Simulation summary

Si-XII, +1% [0001] uniaxial strain by SCC-DFTB (tight binding) -> lowest optical phonon at the zone centre (negative if imaginary) 132.8 cm⁻¹
ordered CuI₀.₂₅Cl₀.₇₅ (P4̄3m), -3% (111) biaxial strain by DFT (LDA) -> lowest optical phonon at the zone centre (negative if imaginary) 47.06 cm⁻¹
beta-Si₃N₄, +1.5% [0001] uniaxial strain by PET-OMAD-S+D3(BJ) (machine-learned potential) -> lowest optical phonon at the zone centre (negative if imaginary) 168.7 cm⁻¹
Al3 Co1 (P4/mmm), +2.4% (001) biaxial strain by DFT (LDA) -> lowest optical phonon at the zone centre (negative if imaginary) 105.1 cm⁻¹
Ga3 In1 Se3 Te1 (P3m1), under 3 GPa pressure by MACE-MPA-0+D3(BJ) (machine-learned potential) -> lowest optical phonon at the zone centre (negative if imaginary) 15.35 cm⁻¹
Ge1 Ir7 Si1 (P3m1) by MACE-MPA-0 (machine-learned potential) -> lowest optical phonon at the zone centre (negative if imaginary) 59.25 cm⁻¹
Ni1 Ru7 (P4/mmm) by PET-OMat-S (machine-learned potential) -> lowest optical phonon at the zone centre (negative if imaginary) -215.9 cm⁻¹
InGaAl2P4 (P3m1) by DFT-PBEsol -> lowest optical phonon at the zone centre (negative if imaginary) 52.16 cm⁻¹
Ge1 Ni3 Pt1 Si3 (Pm) by SevenNet-l3i5 (machine-learned potential) -> lowest optical phonon at the zone centre (negative if imaginary) 83.53 cm⁻¹
Fe2 Mn1 Ni4 Pd1 (Pmmm) by PET-OMat-S (machine-learned potential) (remark: not the ground state) -> lowest optical phonon at the zone centre (negative if imaginary) 106.3 cm⁻¹
Ce2SnSiO8 (I-4m2), -2% biaxial strain in the (110) plane by SevenNet-0 (machine-learned potential) -> lowest optical phonon at the zone centre (negative if imaginary) 75.51 cm⁻¹
half-Heusler MnCoSb by DFT-PBE -> lowest optical phonon at the zone centre (negative if imaginary) 187.2 cm⁻¹
Cd2ZnS2Se (I-4m2), -1% biaxial strain in the (001) plane by PET-OMat-S (machine-learned potential) -> lowest optical phonon at the zone centre (negative if imaginary) 42.96 cm⁻¹
ordered AlP₀.₅Sb₀.₅ (R3m), +1.6% (0001) biaxial strain by DFT-PBE -> lowest optical phonon at the zone centre (negative if imaginary) 78.46 cm⁻¹
Al4P2AsSb (Pmm2), -2% uniaxial strain along [010] by GFN1-xTB (tight binding) -> lowest optical phonon at the zone centre (negative if imaginary) 12.66 cm⁻¹
Cd5SSe2Te2 (Imm2) by PET-MAD-S 1.6 (machine-learned potential) -> lowest optical phonon at the zone centre (negative if imaginary) -38.85 cm⁻¹
Cs1 Li1 O6 Ta2 (Pmm2) by DFT-PBEsol -> lowest optical phonon at the zone centre (negative if imaginary) 65.06 cm⁻¹
Be1 F4 K1 Na1 (P6₃) by SevenNet-0 (machine-learned potential) -> lowest optical phonon at the zone centre (negative if imaginary) -31.87 cm⁻¹
Pb3 Y1 (Pm3̄m), constrained to the CaPb₃ lattice by PET-OMat-S (machine-learned potential) -> lowest optical phonon at the zone centre (negative if imaginary) 56.63 cm⁻¹
B1 In2 N4 Sc1 (C2/m) by MACE-MPA-0 (machine-learned potential) -> lowest optical phonon at the zone centre (negative if imaginary) -693.3 cm⁻¹
Cd3In (Pm-3m) by PET-OMat-S (machine-learned potential) -> lowest optical phonon at the zone centre (negative if imaginary) 47.55 cm⁻¹
La1 N2 Sc1 (P4/mmm), constrained to the LaLuN₂ lattice by AM05 (remark: doubtful: differences from other cells or methods may come from unequal k-meshes, smearings or other settings) -> lowest optical phonon at the zone centre (negative if imaginary) -447.7 cm⁻¹
ordered Sn₀.₅Ge₀.₅Te (R3̄m) by PET-MAD-S 1.6 (machine-learned potential) -> lowest optical phonon at the zone centre (negative if imaginary) -60.42 cm⁻¹
Ge1 O1 Sb2 Si1 (Cc) by DFT-PBEsol -> lowest optical phonon at the zone centre (negative if imaginary) 43.26 cm⁻¹